{"formula": "CoIr2Fe", "sg": "Pmmn", "case": "-1% biaxial strain in the (001) plane", "xc": "r²SCAN", "DOS within ~0.2 eV of E_F [states/eV per atom]": 0.951, "electron spin polarization in an energy window around E_F [%]": 22.77, "highest spin magnetic moment among all atomic sites [Bohr magnetons]": 2.865}
{"formula": "NbScBa2O6", "sg": "Amm2", "case": "-1.5% biaxial strain in the (010) plane", "xc": "WC", "remark": "doubtful", "directionally averaged hole effective mass (harmonic mean) [m₀]": 1.652}
{"formula": "Co5Fe", "sg": "Cmmm", "xc": "mBEEF", "DOS within ~0.2 eV of E_F [states/eV per atom]": 0.556, "electron spin polarization in an energy window around E_F [%]": -52.56, "highest spin magnetic moment among all atomic sites [Bohr magnetons]": 2.913}
{"formula": "Ca4PSe2Cl", "sg": "I4/mmm", "xc": "MACE-MPA-0 (machine-learned potential)", "shear modulus (VRH average) [GPa]": 28.34, "E_Hill [GPa]": 69.91, "elastic modulus C11 [GPa]": 101.5, "elastic modulus C12 [GPa]": 22.79, "elastic modulus C13 [GPa]": 18.89, "elastic modulus C33 [GPa]": 74.01}
{"formula": "Pt2Ge2TeSe", "sg": "P21", "xc": "HSE06", "calculated band gap [eV]": 0.6}
{"formula": "MnCuNaSe2", "sg": "Cm", "case": "-1.6% biaxial strain in the (001) plane", "xc": "GGA-PBEsol", "remark": "doubtful", "directionally averaged hole effective mass (harmonic mean) [m₀]": 0.336}
{"formula": "Al3Ga4NAs6", "sg": "R3m", "xc": "MACE-MPA-0 (machine-learned potential)", "shear modulus (VRH average) [GPa]": 20.98, "E_Hill [GPa]": 57.70, "elastic modulus C11 [GPa]": 99.74, "elastic modulus C12 [GPa]": 79.21, "elastic modulus C13 [GPa]": 47.14, "elastic modulus C33 [GPa]": 146.5}
{"formula": "SiH3F2NOS", "sg": "P-1", "case": "at 0.5 GPa", "xc": "r2SCAN+rVV10+SOC", "conduction-band effective mass [m₀]": 0.81}
{"formula": "GaIrNbLi", "sg": "F-43m", "xc": "GGA-PBEsol", "conduction-band effective mass [m₀]": 0.28}
{"formula": "Mn4Fe3Ni", "sg": "I4/mmm", "xc": "GGA-PBEsol", "compression modulus [GPa]": 209}
{"formula": "Ag3NiAl2", "sg": "C2/m", "xc": "r²SCAN", "ρ [g/cm3]": 7.815, "nearest-neighbor distance averaged over all atoms [Å]": 2.602, "cell length a [Å]": 9.560, "length of lattice vector b [Å]": 2.997, "c lattice constant [Å]": 6.873, "lattice parameter β (conventional cell) [deg]": 109.7}
{"formula": "V2Zr2S7Se", "sg": "Cm", "case": "on the lattice of Zr2Sn2S7Se", "xc": "r²SCAN", "net spin moment [Bohr magnetons per atom]": 0.2}
{"formula": "Ta3VCo2", "sg": "Fmm2", "xc": "HISS", "DOS within ~0.2 eV of E_F [states/eV per atom]": 0.491}
{"formula": "Re2Nb2S7Te", "sg": "Pm", "xc": "r2SCAN+D3(BJ)", "ρ [g/cm3]": 6.549, "nearest-neighbor distance averaged over all atoms [Å]": 2.425, "cell length a [Å]": 5.587, "length of lattice vector b [Å]": 3.236, "c lattice constant [Å]": 12.77, "lattice parameter β (conventional cell) [deg]": 90.16}
{"formula": "PdPtSi2", "sg": "P21/m", "case": "+3.6% biaxial strain in the (010) plane, other dimensions held", "xc": "GGA-PBEsol", "DOS within ~0.2 eV of E_F [states/eV per atom]": 0.272, "energy difference ΔE with respect to the unstrained lattice [meV atom⁻¹]": 42.02, "⟨σ_∥⟩ (tension positive) [GPa]": 11.77}
{"formula": "Al3Ga2NiZr3", "sg": "P-62m", "xc": "vdW-DF-cx", "DOS within ~0.2 eV of E_F [states/eV per atom]": 0.746}
{"formula": "TiMg2O4", "sg": "Imma", "xc": "GGA-PBEsol", "calculated band gap [eV]": 3.5}
{"formula": "Mg2Ge3ZnS6", "sg": "P2/m", "xc": "PET-OMAD-S (machine-learned potential)", "shear modulus (VRH average) [GPa]": 43.85, "E_Hill [GPa]": 110.4, "Poisson's ratio (Voigt–Reuss–Hill average)": 0.259, "polycrystalline longitudinal elastic wave velocity v_l [km s⁻¹]": 5.779, "v_t (polycrystal) [km s⁻¹]": 3.295, "Debye temperature from elastic constants [K]": 416.3}
{"formula": "ZrCaSeO6", "sg": "P312", "xc": "BEEF-vdW", "shear modulus (VRH average) [GPa]": 44.46, "E_Hill [GPa]": 115.1, "elastic modulus C11 [GPa]": 216.9, "elastic modulus C12 [GPa]": 110.5, "elastic modulus C13 [GPa]": 42.47}
{"formula": "Cu2Rb2Cs2PAs", "sg": "Pm", "xc": "r²SCAN", "volume per atom [Å³/atom]": 32}
{"formula": "Zn3MgS3Te", "sg": "P3m1", "case": "+6.75% shear strain between [0001] and [1-100]", "xc": "LDA", "conduction-band effective mass [m₀]": 0.15}
{"formula": "BiCsSSe", "sg": "R3m", "xc": "LDA", "conduction-band effective mass [m₀]": 0.19}
{"formula": "Ti5VC6", "sg": "C2/m", "xc": "GGA-PBEsol", "DOS within ~0.4 eV of E_F [states/eV per atom]": 0.259}
{"formula": "Ti2CuTe4", "sg": "C2/m", "xc": "GGA-PBEsol", "lowest zone-center optical phonon frequency (negative if imaginary) [1/cm]": 62.82}
{"formula": "Ge2H6O2S", "sg": "Cmcm", "xc": "HSE03", "calculated lowest direct bandgap [eV]": 4.103, "directionally averaged hole effective mass (harmonic mean) [m₀]": 1.535}
{"formula": "NbSe2Cl2", "case": "2D sheet, +2% uniaxial strain in its plane, at right angles to a shortest lattice vector", "xc": "GGA-PBEsol", "energy difference ΔE with respect to the unstrained lattice [meV atom⁻¹]": 2.170, "2D uniaxial stress σ (positive in tension) [N/m]": 0.996}
{"formula": "wurtzite MgSe", "sg": "P63mc", "xc": "GGA-PBEsol", "cell length a [Å]": 4.219, "c lattice constant [Å]": 6.782, "ρ [g/cm3]": 3.280, "nearest-neighbor distance averaged over all atoms [Å]": 2.569, "shortest center-to-vertex distance in the Se coordination polyhedron [Å]": 2.569, "maximum distance from Se to its first-shell neighbors [Å]": 2.576, "experimental value": "a = 4.145, c = 6.723 Å (hexagonal); MgSe (rock salt, Fm-3m): density = 4.2 g/cm³"}
{"formula": "GaTaY", "sg": "P4/nmm", "xc": "HISS", "calculated band gap [eV]": 0.0}
{"formula": "Ga2Cu3Sb", "sg": "P4/mmm", "xc": "AM05", "heat of formation [eV atom⁻¹]": 0.1}
{"formula": "Ta2Ga", "sg": "I4/mmm", "xc": "LAK", "DOS within ~0.2 eV of E_F [states/eV per atom]": 0.872, "Fermi-surface average of v_F [10⁵ m/s]": 3.052}
{"formula": "InLuSr2Te4", "sg": "P2/m", "case": "on the lattice of Sr2LaInTe4", "xc": "r²SCAN", "shear modulus (VRH average) [GPa]": 19.23, "E_Hill [GPa]": 46.77, "Poisson's ratio (Voigt–Reuss–Hill average)": 0.216, "polycrystalline longitudinal elastic wave velocity v_l [km s⁻¹]": 3.126, "v_t (polycrystal) [km s⁻¹]": 1.881}
{"formula": "Rb2KAu3Bi2", "sg": "R-3m", "xc": "SOGGA", "heat of formation [eV atom⁻¹]": -0.3}